First-principles data

a NaBiS2(11-20) slab (R-3m) (t_film = 4.0 Å) was studied in GGA-PBEsol, where its ionization energy equals 4.88 eV.
a Ga2AlP3(11-20) slab (P3m1) (t_film = 7.8 Å) was studied in HSE06@PBE, where its ionization energy equals 5.98 eV.
a BaZrS3(11-20) slab (P3m1) (t_film = 8.9 Å) was studied in HSE06@PBE, where its ionization energy equals 4.95 eV.
a Pb3HgSeTe3(010) slab (Amm2) (t_film = 6.1 Å) was studied in rSCAN, where its ionization energy equals 4.68 eV.
A sheet of CdInAlS4 (R3m) (2-layer slab) was studied in PBE+D3(BJ) (remark: doubtful), where its ionization energy equals 4.98 eV.
a CdZnSSe(11-20) slab (P3m1) (t_film = 6.1 Å) was studied in PBE0@PBE, where its ionization energy equals 7.04 eV.
Within GGA-PBE, a neutral Se vacancy (next to 1 Bi and 2 Sb) in a sheet of BiSbSeTe2 (20-atom cell) (remark: doubtful) is found to have an ionization energy of 4.88 eV.
Within GGA-PBE, a MgZnO2(11-20) slab (R-3m) (t_film = 6.1 Å) is found to have an ionization energy of 4.93 eV.
Within vdW-DF-C09, a Ga2NP(11-20) slab (P3m1) (t_film = 5.3 Å) is found to have an ionization energy of 5.34 eV.
a Cd2ZnS3(100) slab (C2) (t_film = 18.0 Å) was studied in revPBE, where its ionization energy equals 5.96 eV.
an InGaN2(010) slab (Pmc21) (t_film = 5.8 Å) was studied in GGA-PBEsol, where its ionization energy equals 5.27 eV.
Within HSE06@PBE, a (001) film of HfO2 (around 8 Å in thickness) is found to have an ionization energy of 6.47 eV.
Within HSE06, a sheet of GeP (C2/m) (2 layers) (remark: doubtful: the k-mesh, or the interpolation on it, may be too coarse) is found to have an ionization energy of 5.17 eV.
an Al2PAs(110) slab (Pmn21) (t_film = 6.8 Å) was studied in GGA-PBE, where its ionization energy equals 5.43 eV.
a CuGaO2(100) slab (Pna21) (t_film = 13.3 Å) was studied in GGA-PBEsol, where its ionization energy equals 5.02 eV.
a ScInN2(110) slab (P4/mmm) (t_film = 11.4 Å) was studied in GGA-PBE, where its ionization energy equals 3.76 eV.
a BiTaO4(110) slab (I41/amd) (t_film = 5.3 Å) was studied in revPBE, where its ionization energy equals 7.23 eV.
an InGaTe2(11-20) slab (R-3m) (t_film = 4.3 Å) was studied in GGA-PBEsol, where its ionization energy equals 5.22 eV.
Within optB88-vdW, a Ge5Si(010) slab (Imm2) (hydrogen-terminated film, 18.2 Å thick) is found to have an ionization energy of 4.50 eV.
Within HSE06@PBE, an Al2PSb(11-20) slab (R3m) (t_film = 8.2 Å) is found to have an ionization energy of 5.44 eV.
A sheet of BN was studied in LDA, where its ionization energy equals 6.13 eV.
Experimentally, GaSe (phase not stated) has an ionisation energy of 5.4 eV. Within LDA, a sheet of delta-GaSe (P63mc) (1 layer) is found to have an ionization energy of 5.93 eV.
Within GGA-PBE, a BaTiNi2Sb2(11-20) slab (R3m) (t_film = 6.4 Å) is found to have an ionization energy of 3.52 eV.
a Lu2Si2O7(110) slab (C2/m) (t_film = 5.3 Å) was studied in GGA-PBE, where its ionization energy equals 6.39 eV.